DFT results

According to r²SCAN, a MoGaO3(001) slab (#15) (7.8 Å thick film) (remark: not the ground state; doubtful) has an electron affinity of 3.49 eV.
According to HSEsol, an isolated sheet of Hf2ZrS4Se2 (#5) (layer count 2) has an electron affinity of 5.08 eV.
At the GGA-PBEsol level, a (11-20) slab of InAl2NAs2 (about 8 Å thick, orientation given in the ordered crystal's axes, with antimony in place of the outermost arsenic) shows an electron affinity of 4.21 eV.
According to LDA, a sheet of W2Mo3S9Se (Cm) (1 layer) (remark: doubtful) has an electron affinity of 4.25 eV.
At the N12-SX level, an ordered AgCl0.5Br0.5(100) slab (#42) (11.2 Å thick film) shows an electron affinity of 3.87 eV.
According to GGA-PBEsol, a (110) film of CaYIr (about 7 Å thick) has an electron affinity of 3.09 eV.
At the r²SCAN level, a CuInSTe(010) slab (#9) (12.4 Å thick film) shows an electron affinity of 4.08 eV.
At the HSE level, a (001) slab of LiCaAs (thickness of about 8 Å, with substitution of the outermost Ca by Sr) shows an electron affinity of 1.46 eV.
At the r²SCAN level, an isolated sheet of VSe2 shows an electron affinity of 5.31 eV.
According to HSE, the (110) surface of RbTlS (C2/m) (8.4 Å film) has an electron affinity of 2.01 eV.
At the HSE level, a Cs4RuO4(010) slab (#12) (6.6 Å thick film) shows an electron affinity of 0.66 eV.
According to r2SCAN-L, a Na3BrI2(110) slab (#139) (9.4 Å thick film) has an electron affinity of 1.75 eV.
At the HISS level, an ordered InP0.25As0.75(010) slab (#31) (17.1 Å thick film) shows an electron affinity of 4.04 eV.
At the sX-LDA level, a Na4InBr5(100) slab (#87) (4.8 Å thick film) shows an electron affinity of 2.61 eV.
According to GGA-PBEsol, a ZnWO4(010) slab (#14) (9.3 Å thick film) has an electron affinity of 4.74 eV.
At the LDA level, an isolated sheet of SiTe (#36) (1-layer-thick film) shows an electron affinity of 4.21 eV.
At the r²SCAN level, the (11-20) surface of CsMoTeO6 (P312) (10.7 Å film) shows an electron affinity of 4.47 eV.
In the lab, TiO2 (phase not stated) shows an electron affinity of 4.1 eV (from conduction band minimum versus vacuum). According to MS2, a ramsdellite TiO2(100) slab (#62) (4.7 Å thick film) has an electron affinity of 4.59 eV.
According to BEEF-vdW, a Cu2SiSeTe2(010) slab (#36) (10.5 Å thick film) has an electron affinity of 4.84 eV.
At the HSE06@PBE level, an isolated sheet of BiSb3SeTe5 (#8) (layer count 2) (remark: doubtful) shows an electron affinity of 4.10 eV.
At the vdW-DF2 level, the (001) surface of Pb5SSe2Te2 (Immm) (11.0 Å film) shows an electron affinity of 4.46 eV.
According to r²SCAN, a S atom occupying a Te lattice site in a sheet of Zr3Se4Te2 (dopant: S, 25%) has an electron affinity of 5.05 eV.
At the LDA+SOC level, a Cs2NaScH6(110) slab (#225) (6.3 Å thick film) shows an electron affinity of 1.97 eV.
At the LDA level, an isolated sheet of In2ZrI6 (#148) (layer count 3) shows an electron affinity of 4.31 eV.